InGaAlN3 [Cm, #8], +3% biaxial strain in the (001) plane, other dimensions held by PBEsol → electron effective mass m* 0.13 m_0
ordered Sn0.25Si0.75 [P-4m2, #115] by PBEsol → C44 56.21 GPa